Simulation summary

In3GaP2As2 (space group R3m, No. 160), substitutional antimony on the arsenic site (Sb_As) (site 3 of 4), 1/12 substitution by HSE06 hybrid DFT => calculated largest E_g near the Fermi energy 0.416 eV, calculated ε(lowest unoccupied) − ε(highest occupied) 0.416 eV
MnSn4Te4Se (space group I4, No. 79) by HSE06 hybrid DFT => largest atomic spin magnetic moment 4.493 Bohr magnetons
Au7AgIn2Sb2 (space group C2/m, No. 12), substitutional bismuth on the antimony site (Bi_Sb), 1/4 substitution by r2SCAN meta-GGA => lattice constant a 5.710 Å, unit cell dimension b 5.712 Å, unit-cell parameter c 16.80 Å, average nearest-neighbor distance at the 5-coordinate dopant site 2.855 Å, relative change in mean atomic volume 0.961 %
Sn4S3SeTe4 (space group P3m1, No. 156), neutral tin vacancy (V_Sn) (site 1 of 4), pure-element reservoirs, 36-atom supercell by r2SCAN+D3(BJ) => formation enthalpy 1.6 eV